Simulation summary

We ran HISS+SOC on rhombohedral ZnHg2MgSe4 [#160] and found that its cell volume per atom is 26.4 A^3/atom. When hexagonal SnPd [#194] is calculated with PBEsol, the density of states within about 0.2 eV of the Fermi energy is 0.467 states/eV per atom, the Fermi-surface average of vF is 8.101 10⁵ m/s, the polarization-averaged intraband plasma energy is 7.318 eV, the free-carrier plasma energy in the ab plane is 7.955 eV, the intraband plasma frequency ωp (E ∥ c) is 5.841 eV and the ⟨ρλ⟩ (orientational average) is 9.286 10⁻¹⁶ Ω m². We ran r²SCAN on cubic AlRu2Nb [#225] (-1.6% [001] uniaxial strain) (remark: without LO-TO splitting) and found that its highest phonon wavenumber at q = 0 (without LO–TO splitting) is 321 cm^-1. When Cu2ScInW4O16 [C2] is calculated with r²SCAN, the electron effective mass m* is 2.38 m₀.